Simulation summary

HSE06-D3(BJ)//r²SCAN+rVV10 predicts that the reaction Co(NMe2)2* → Co(NMe2)2(g) at the added Co atom (originally bonded to 4 Cl) on CoCl2(10-14) surface with one added formula unit of CoCl2 (simulation cell with a 1.49 nm² cross-section parallel to the surface) (remark: not checked against measurements) has an etch product desorption energy of 2.70 eV.